Calculated properties

triclinic C15H8OCl4 (P1, #1) / r2SCAN + spin-orbit coupling / valence-band spin splitting: 0.00 meV / conduction-band spin splitting Δ_c: 0.00 meV
tetragonal LuTaO4 (I4_1/a, #88) / r2SCAN / slope of E_g versus pressure: -3.4 meV/GPa / calculated bandgap volume deformation potential α_V: 0.51 eV / calculated a_V (lowest direct gap): -0.47 eV / bulk modulus: 150 GPa
GaTaVO6 (P42nm) / r2SCAN+U / maximum sphere-projected spin moment: 0.82 μ_B / mean spin splitting ⟨ΔE_s⟩ of the filled bands (topmost 1 eV): 0.020 eV / splitting between spin-up and spin-down bands averaged over the bottom 1 eV of empty states: 0.048 eV / E(best non-AM order) − E(best AM order): -0.1 meV per magnetic atom
tetragonal Sr2Ir4InSb3 (P-4m2, #115) / r2SCAN / calculated E_g: 0.00 eV
orthorhombic TaAl2 (Cmcm, #63) / r2SCAN / 450 nm reflectance: 48 % / 550 nm reflectance: 52 % / 633 nm reflectance: 51 % / 650 nm reflectance: 52 %
trigonal CeZnGeH (P3m1, #156) / r2SCAN / magnitude of C_Q(Ge): 12.9 MHz / highest NQR transition frequency for Ge: 2.15 MHz / V_zz(H): 0.045 ×10²¹ V/m² / EFG asymmetry parameter η at the H site: 0.04 / magnitude of C_Q(H): 0.0031 MHz / highest NQR transition frequency for H: 0.0024 MHz
monoclinic C20H14F2 (P2_1/c, #14) / r2SCAN+rVV10 / V_zz(F): 27.0 ×10²¹ V/m² / EFG asymmetry parameter η at the F site: 0.16
Rb3Cu2F7 (I4/mmm) / r2SCAN+U / net magnetization: 0.00 Bohr magnetons per atom
pyrochlore Gd2Ir2O7 / r2SCAN / mean Gd spin magnetic moment including the spin polarization it induces: 7.97 μ_B
trigonal CsPa(AsO4)2 (P-3m1, #164) / r2SCAN / per-atom electron population of the occupied Cs(5p) states: 6.0 / barycentre of the filled part of the Cs 5p band referenced to the valence band edge E_v: -5.56 eV / per-atom electron population of the occupied Pa(6d) states: 1.6 / barycentre of the filled part of the Pa 6d band referenced to the valence band edge E_v: -3.57 eV / per-atom electron population of the occupied Pa(5f) states: 1.5 / barycentre of the filled part of the Pa 5f band referenced to the valence band edge E_v: -2.51 eV
cubic ZrPtSn (F-43m, #216) / HSE06 / calculated E_g: 1.30 eV
orthorhombic Fe3Ni3Ir2 (Immm, #71) / HSE06 / calculated E_g: 0.00 eV
monoclinic C2H4O6P2Sn2 (P2_1/c, #14) / r2SCAN+rVV10 shifted to the HSE06 gap / principal index of refraction at λ = 589 nm with vibration direction 28° from c: 1.86 / real part of the refractive index for E ∥ b at 589 nm: 1.89 / refractive index at 589 nm for light polarized at 38° to a: 1.89
D022 TaAl3 (I4/mmm, #139) / r2SCAN / per-atom electron population of the occupied Ta(5d) states: 4.6 / mean energy of the filled tantalum 5d states measured from the Fermi level: -2.42 eV / per-atom electron population of the occupied Al(3p) states: 2.1 / mean energy of the filled aluminum 3p states measured from the Fermi level: -4.20 eV
BaMg4In8 (I4/mmm) / r2SCAN / N(E_F): 0.38 per eV per atom
Y2FeNi3Ge4 (P-4m2) / r2SCAN / per-atom electron population of the occupied Ge(4s) states: 1.4 / mean energy of the filled germanium 4s states measured from the Fermi level: -9.22 eV / per-atom electron population of the occupied Ge(4p) states: 3.1 / mean energy of the filled germanium 4p states measured from the Fermi level: -3.51 eV